{"formula": "α-cristobalite SiO2(101) slab bearing 4.9 single silanols (≡Si-OH) per square nanometer of surface", "case": "band of the Si-O stretch of OH bonded to Hf and Si (one mode per cell) at the reacting site before the step Hf-O-H* + SiMe3(NMe2) → Hf-O-SiMe3* + HNMe2 (earlier: HfCl4 binds at O-H and loses Cl as HCl, then H2O replaces the grafted group's Cl with OH, releasing HCl (three times)), 1.6 nm² cell", "xc": "DFT (PBEsol)", "mean bond distance of the stretching bonds [Å]": 1.679}